{"formula": "the gas-phase ligand exchange MoOCl4 + BH3 → MoH(O)Cl3 + BH2Cl", "xc": "CCSD(T)//ωB97X-D3(BJ)", "remark": "not checked against measurements", "ΔH of reaction at 298 K [kJ/mol]": -49.3}
{"formula": "gas-phase reaction [InH2(OEt)]2 → 2 InH2(OEt)", "xc": "a collision-limit estimate on CCSD(T)//PBE0-D3(BJ)", "remark": "not checked against measurements", "log10 of an upper bound on the high-pressure rate constant in s⁻¹ at 200 °C": -3.6, "log10 of an upper bound on the high-pressure rate constant in s⁻¹ at 300 °C": 0.6, "log10 of an upper bound on the high-pressure rate constant in s⁻¹ at 400 °C": 3.5}
{"formula": "SiCl4 adsorbed on Ge(100)-(2×1), with one H on each dimer atom", "case": "coverage 0.78 per nm², intact", "xc": "r²SCAN+rVV10", "nearest nonbonded approach of adsorbate Si to surface H [Å]": 3.06, "largest Si-Cl bond length change upon adsorption [Å]": 0.005}
{"formula": "amorphous In-Ga-Zn oxide (In:Ga:Zn = 4:2:3)", "case": "In atom (bonded to 5 O; 3.51 Å from the defect) at an O vacancy (charge +2; the missing O was bonded to 1 Ga and 2 Zn; nearest metals Zn at 2.0 Å, Ga at 2.1 Å, Zn at 2.3 Å, In at 3.5 Å and Ga at 3.6 Å)", "xc": "HSE06 on r²SCAN geometries", "remark": "such values missed their lab check, which had only other elements; a learned potential made the glass", "C_Q (e²qQ/h) of ¹¹⁵In [MHz]": 164}
{"formula": "Ti(CH3C(CH2)CH3)(N(CH3)2)2Cl adsorbed on Al-terminated γ-TiAl(110)", "xc": "rev-vdW-DF2", "remark": "some starts fell apart, so it may be short-lived", "titanium–hydrogen bond length in the adsorbate [Å]": 2.11, "maximum C-C bond length within the adsorbate [Å]": 1.54, "length of the longest Ti-N bond within the adsorbed species [Å]": 2.38, "carbon–nitrogen bond length in the adsorbate [Å]": 1.48, "titanium–chlorine bond length in the adsorbate [Å]": 2.46}
{"formula": "low-density a-InGaZnO4 (ρ = 5.24 g/cm³)", "case": "Ga atom (neighbours O at 1.88, 1.94, 2.00 and 2.04 Å; H at 1.59 Å; nearest metal Zn at 3.06 Å; 1.59 Å from the defect) at an O vacancy holding one H (charge 0; as H on metal; the missing O was bonded to 2 Ga and 1 Zn; nearest metals Ga at 1.8 Å, Ga at 2.0 Å, Zn at 2.3 Å, In at 3.4 Å and In at 3.9 Å)", "xc": "LAK on r²SCAN geometries", "remark": "not checked against measurements; a learned potential made the glass; it may ionize in a larger cell; the isotropic part lacks core polarization; this form is never the stable one in HSE06", "a_iso for ⁶⁹Ga [MHz]": 302, "smallest-magnitude principal value of the ⁶⁹Ga hyperfine tensor [MHz]": 288, "⁶⁹Ga hyperfine principal value (intermediate in magnitude) [MHz]": 288, "gallium-69 principal hyperfine parameter A of largest magnitude [MHz]": 329}
{"formula": "amorphous phase of In-Ga-Zn-O with 5:1:6 cation stoichiometry", "case": "Ga atom (bonded to 4 O at 1.81 to 1.88 Å), defect-free, quenched sample 2", "xc": "r²SCAN with semicore states", "remark": "such values missed their lab check; a learned potential made the glass", "C_Q(⁷¹Ga) [MHz]": -25.5}
{"formula": "substitutional N at the O site in a-InGaZnO with In:Ga:Zn = 2:1:2", "case": "at an O site originally bonded to Ga at 1.82 Å, Ga at 1.85 Å, Zn at 1.98 Å", "xc": "DD-PBE0", "remark": "a learned potential made the glass; not checked against measurements, and a related check on crystals missed; one site in one model", "O vacancy filling energy relative to ½N2 (q = 0 empty, q = -1 filled, E_F at the CBM, negative if exothermic) [eV]": -0.18, "O vacancy filling energy relative to ½N2 (q = +2 empty, q = -1 filled, E_F at the CBM, negative if exothermic) [eV]": -0.32}
{"formula": "polar orthorhombic (Pca21) Hf0.5Zr0.5O2 with C on 3.12% of the cation sites", "case": "stress-free, one quasi-random Zr16Hf15CO64 cell", "xc": "DFT (LDA)", "orientationally averaged static dielectric constant, clamped cell": 22.0, "static relative permittivity ε_r along the long axis a at constant strain": 19.8, "static relative permittivity ε_r along the b axis at constant strain": 23.2, "static dielectric constant along the polar c axis at fixed strain": 23.0}
{"formula": "gas-phase cleavage of In(SH)2⁺ into In(SH) and SH with charge retention on SH", "xc": "ωB97M-V//ωB97X-D3(BJ)", "remark": "not checked against measurements", "dissociation energy at 0 K [eV]": 4.65}
{"formula": "dissociation of adsorbed Si2H6 into 2 adsorbed SiH3 on Mo(110) at a Br precoverage of 3.6 nm⁻²", "case": "1.12 nm² cell", "xc": "optB88-vdW//rev-vdW-DF2", "remark": "the same calculation in rev-vdW-DF2 missed its lab check on clean surfaces' barriers; it may split as it lands; only an estimate, as no saddle converged; further bonds break past the saddle; the top lies below the separated reactants or products", "energy barrier for the surface reaction from the adsorbed initial state [eV]": -0.01}
{"formula": "tmeda adsorbed on Ni/Si-terminated NiSi(111)", "case": "tmeda: tetramethylethylenediamine", "xc": "detailed balance with unit sticking on r²SCAN+rVV10//rev-vdW-DF2", "remark": "the same calculation in rev-vdW-DF2 missed its lab check on binding energies", "log10 of the thermal desorption rate constant k_des in s⁻¹ at 200 °C": -0.4, "log10 of the thermal desorption rate constant k_des in s⁻¹ at 300 °C": 2.9, "log10 of the thermal desorption rate constant k_des in s⁻¹ at 400 °C": 5.3}
{"formula": "the gas-phase reaction AlEt3 + H2S → AlEt2(SH) + C2H6", "xc": "CCSD(T)//PBE0-D3(BJ)", "remark": "not checked against measurements; the barrier from the reactants' complex may be much higher", "ΔH^‡ at 298 K for one step, referenced to isolated reactants [kJ/mol]": 12.6}
{"formula": "peroxide defect (q = +2) formed by hole self-trapping in amorphous In-Ga oxide with In:Ga = 1:2", "case": "on atoms within a few Å of an O site at the top of the valence band, originally bonded to Ga at 1.85 Å, Ga at 1.89 Å, Ga at 1.92 Å", "xc": "HISS", "remark": "a learned potential made the glass; not checked against measurements, and a related check on crystals missed; a single hole may be bound too weakly; one site in one model", "effective Hubbard correlation energy U of the defect [eV]": -0.92}
{"formula": "a free-standing (210) film of 3 cation layers cut from antipolar orthorhombic (Pbca) Hf0.5Zr0.5O2", "case": "indexed on a 10.0 × 5.2 × 5.1 Å cell, Hf and Zr in alternate planes, bare", "xc": "HSE06 on r²SCAN+rVV10 geometries", "remark": "not checked against measurements; it may have no barrier to the lower form; only metastable; the k-mesh can miss a band edge", "bulk-referenced electron affinity (average of the two surfaces) [eV]": 1.13}
{"formula": "bare Co(0001)", "case": "ordered monolayer of the amine C8H19N (R-NH2 → RNH2*, R = octyl), 5.44 molecules per nm², 2 per cell", "xc": "BEEF-vdW on rev-vdW-DF2 geometries", "remark": "not checked against measurements; uncertain by about 0.2 μB", "spin moment of the ferromagnetic slab after coating minus that before [μB per molecule]": -0.2}
{"formula": "amorphous MgSiO3", "case": "reaction Si-O + H2O → Si-OH + H-O of one molecule with one Si-O bond, at one 1.71 Å bond picked for a low product, with the attacked Si bonded to 4 O, and the leaving O to 2 Si and 1 Mg at angles of 112° and 112° to the bond", "xc": "r²SCAN on r²SCAN+rVV10 geometries", "remark": "barely checked against measurements; a learned potential made the glass; other bonds change too; probably about 0.2 eV too low, to judge by coupled cluster on molecules; the search is unsure in glasses with a metal; includes the molecule's move from another atom, where it may react more easily", "activation energy relative to the molecule's lowest-energy state next to the bond [eV]": 2.48}
{"formula": "Cu", "sg": "Fm-3m", "case": "Os on Cu's site at the top of the slip by 1/2[1-10] on (110)", "xc": "RPBE on r²SCAN geometries", "remark": "not checked against measurements", "segregation energy at the site closest to the fault plane (negative = bound) [eV]": 0.300, "minimum segregation energy among sites near the fault, negative if attractive [eV]": 0.019}
{"formula": "the reaction CHC(CF3)O* + O* → CC(CF3)O* + OH* on Ir(111)", "xc": "r²SCAN+rVV10//rev-vdW-DF2", "remark": "the same calculation in rev-vdW-DF2 missed its lab check", "activation energy E_a (reference: reactants adsorbed separately) [eV]": 1.54}
{"formula": "PdBi", "sg": "P63/mmc", "xc": "DFT (r2SCAN)", "remark": "not checked against measurements", "Pd s-state weight in the summed PDOS at E_F [%]": 3, "PDOS_Pd-p(E_F)/ΣPDOS(E_F) [%]": 2, "percentage Pd d character of the projected density of states at the Fermi level [%]": 34, "Bi s-state weight in the summed PDOS at E_F [%]": 6, "PDOS_Bi-p(E_F)/ΣPDOS(E_F) [%]": 55}
{"formula": "free pair of neutral palladium and tungsten atoms", "case": "lowest electronic state found, relative to the separate atoms", "xc": "scalar-relativistic LDA", "remark": "not checked against measurements; lacks spin-orbit coupling, which matters here", "interaction energy at a separation of 1.8 Å [eV]": 0.337, "interaction energy at a separation of 2 Å [eV]": -2.673, "interaction energy at a separation of 2.2 Å [eV]": -3.459}
{"formula": "AlAs (aluminum arsenide)", "sg": "F-43m", "case": "(111) ISF, with 2×10²⁰ free holes per cm³", "xc": "DFT (r2SCAN)", "excess volume per unit fault area, ΔV/A [Å]": 0.035}
{"formula": "an O vacancy in amorphous In-Ga-Zn oxide (In:Ga:Zn = 1:1:2)", "case": "162-atom sample no. 6", "xc": "DD-PBE0 + transition-state theory with r²SCAN prefactors", "remark": "a learned potential made the glass; not checked against measurements", "log10 D (cm²/s) at 100 °C, q = +2": -15.8, "log10 D (cm²/s) at 200 °C, q = +2": -12.8, "log10 D (cm²/s) at 300 °C, q = +2": -10.8, "log10 D (cm²/s) at 400 °C, q = +2": -9.4}
{"formula": "dissociation of adsorbed SiH3SiH2SiH2 into adsorbed SiH2SiH2 and SiH3 on the Si-terminated Mo3Si(110) surface", "xc": "harmonic transition-state theory on optB88-vdW//rev-vdW-DF2", "remark": "the same calculation in rev-vdW-DF2 missed its lab check on barriers", "base-10 logarithm of the per-site reverse rate constant in s⁻¹ at 300 °C and unit coverages": 3.5}